{"formula": "tetragonal (P42/nmc) Hf0.5Zr0.5O2 with S on 6.25% of the anion sites", "case": "stress-free, one quasi-random Hf16Zr16O60S4 cell", "xc": "r2SCAN", "remark": "the same calculation in r2SCAN+rVV10 missed its lab check; the tetragonal cell is distorted, and is tetragonal only on average", "energy relative to the polar orthorhombic Pca2_1 phase [meV per formula unit]": 43.1}